r2SCAN+SOC predicts that Sb on the W site (SbW) in WGe2 (I4/mmm) (1 of 9 replaced) has a density of states within about 0.4 eV of the Fermi level of 0.283 states/eV per atom.
LDA predicts that a neutral C interstitial in Y2PtGa8 (P4/mmm) (44-atom cell) has a density of states within about 0.4 eV of the Fermi level of 0.341 states/eV per atom.
PBEsol predicts that the (110) surface of Sr2AgBi (Fm-3m) (11.2 Å film) has a computed band gap of 0.00 eV.
PBEsol gives a neutral Pd vacancy defect (VPd) (site 4 of 5) in Mg3Pd12Al (P4/mmm) (calculated in a cell of 32 atoms) a density of states within about 0.4 eV of the Fermi level of 0.788 states/eV per atom.
r²SCAN gives Pd4CuIn3 (P4/mmm) a density of states within about 0.4 eV of the Fermi level of 0.312 states/eV per atom.
r2SCAN+D3(BJ) predicts that Na substituting for Nb (site 1 of 3) in 4H-NbSe2 (P-6m2) (1 in 16) (remark: doubtful: the cells may differ in a second way, such as a distortion that only some of them made, so their differences needn't come from the stated change) has a substitution energy of 2.82 eV.
r²SCAN predicts that Sn on the Sb site (SnSb) in Ga3PAsSb (P2_1) (1 of 8 replaced) has a lattice constant a of 4.006 Å, a lattice constant b of 6.702 Å, a lattice constant c of 10.78 Å, a mean distance from the doped site to its 4 nearest neighbours of 2.592 Å and a change in volume per atom of -0.076 %.
revTPSS predicts that a neutral Mg vacancy defect (VMg) in FrLiMgTe2 (I-4m2) (pure-element reservoirs, 25-atom supercell) (remark: doubtful: it includes the strain energy of another functional's geometry) has a formation energy of 3.97 eV.
mBEEF predicts that a 2D slab of WMo2SnS8 (Pm) (1L) has an electron affinity of 6.07 eV.
optB88-vdW predicts that a neutral Si vacancy defect (VSi) (site 6 of 6) in SnSi3C (R3m) (calculated in a cell of 40 atoms) has a density of states within about 0.4 eV of the Fermi level of 0.151 states/eV per atom.
r²SCAN gives Te on the B site (TeB) in AlB2-type HfB2 (1 of 16 replaced) a lattice constant a of 3.222 Å, a lattice constant c of 3.595 Å, a mean distance from the doped site to its 3 nearest neighbours of 2.168 Å and a change in volume per atom of 9.010 %.
r²SCAN gives N on the O site (NO) in Cs4RhO4 (I4/m) (1 of 16 replaced) (remark: not the ground state) a net spin moment of the cell of 9 μB and a largest spin moment on one atom of 1.477 μB.